Task: estimate the HSE06 result for a defect pair of a W substitutional on Hf and an Al substitutional on Zr in ordered Hf0.5Zr0.5O2 (space group Pc) (polar orthorhombic phase, Hf and Zr in alternate (001) planes, charge +2, spin 1/2, about C1 symmetry, nucleus: Al with 6 O at 1.92 to 1.99 Å, part of the defect, 1.93 Å from the atom with the most spin) (remark: the isotropic part lacks core polarization).
Answer: a_iso(²⁷Al) -27.3 MHz and axial part b of the aluminum-27 hyperfine interaction (A∥ = A_iso + 2b) 0.97 MHz

Q: What does RPBE//r²SCAN+rVV10 give for the reaction O-Al(NMe2)2* + H2O → O-Al(NMe2)(OH)* + HNMe2 (co-reactant's ligand exchange; following O-H* + Al(NMe2)3 → O-Al(NMe2)2* + HNMe2; the grafted Al is bonded to one O and one OH of the surface) on α-cristobalite SiO2(101) with 4.9 single silanols per nm² (1.63 nm² cell) (remark: not checked against measurements)?
A: The reaction energy ΔE at the best site sampled, with reactants and products at infinite separation is -0.85 eV and the net energy change for adsorption plus surface reaction, starting from separated reactants and excluding product desorption is -1.61 eV.